free-standing (010) slab of polar orthorhombic (Pca21) HfO2 with 6 cation layers, polar axis c, 2×1 cell, bare, doped with 1 Ti for Hf per 53 Å² cell, dopants in the second cation layer at the face with the higher vacuum level before doping by one-shot HSE06 on r2SCAN+rVV10 orbitals and geometries (remark: the same calculation in r2SCAN+rVV10 missed its lab check) => segregation energy, E(Ti at this site) − E(Ti at film center) -0.400 eV per Ti